Computed values

kesterite-type CZGeS, Pt-on-Zn substitution, 1 in 5 / PBEsol (remark: doubtful) / net μ_spin per cell: 0.266 μB / largest single-site spin moment (m_max): 0.068 μB
FrNa₂SbS₄ [I4̄2m], neutral vacant Sb site, 32-atom cell / r2SCAN+D3(BJ) / net μ_spin per cell: 1 μB / largest single-site spin moment (m_max): 0.139 μB
M'-LuTaO4 [P2/c], Nb substituting for Lu, 1 in 4 / N12 / net μ_spin per cell: 2 μB / largest single-site spin moment (m_max): 1.188 μB
double perovskite Ba₂YSbO₆, Sn-on-Sb substitution, 1 in 4 / HSE06 (remark: doubtful) / net μ_spin per cell: 1 μB
Cs₆OTe₂ [P3̄], Sb-on-Te substitution, 1 in 6 / MVS (remark: doubtful) / net μ_spin per cell: 0.985 μB
NbVO₅ [Pnma], P-on-O substitution (site 4 of 4), 1 in 20 / r2SCAN / net μ_spin per cell: 1 μB / largest single-site spin moment (m_max): 0.430 μB
Li2BaCaP2 [P-3m1], neutral P vacancy, 54-atom cell / PBEsol (remark: doubtful) / net μ_spin per cell: 0.180 μB / largest single-site spin moment (m_max): 0.007 μB
titanite-type CaGe2O5 [C2/c], V substituting for Ge (6-fold site), 1 in 8 / r2SCAN+rVV10 / net μ_spin per cell: 1 μB / largest single-site spin moment (m_max): 0.838 μB